Simulation summary

Task: estimate the r²SCAN+rVV10 result for one H2 molecule on free-standing graphene with a 16-atom hole (four rings, fused as in pyrene) whose 10 rim atoms are replaced by O (activated complex for permeation).
Answer: COM–sheet midplane separation 1.47 Å, lateral center-of-mass offset from the defect center 1.61 Å, acute inclination of the molecular axis to the sheet normal 24 degrees, molecular Bader charge 0.00 e, minimum molecule–sheet distance d(H_mol–O_sheet) 3.39 Å and intramolecular H–H distance 0.742 Å

Q: What does r²SCAN+rVV10 give for isolated HF molecule on an unsupported 1H-MoS₂ monolayer containing a one-ring hole (three Mo columns and three S columns removed) (dissociative adsorption, chemisorbed) (remark: one such state, which may not be the lowest)?
A: The COM–sheet midplane separation is 0.45 Å, the lateral center-of-mass offset from the defect center is 1.72 Å, the Bader charge of the molecule's atoms together is -0.64 e, the minimum molecule–sheet distance d(F_mol–Mo_sheet) is 1.90 Å, the minimum molecule–sheet distance d(H_mol–S_sheet) is 1.35 Å and the F-H distance between the molecule's formerly bonded atoms is 2.169 Å.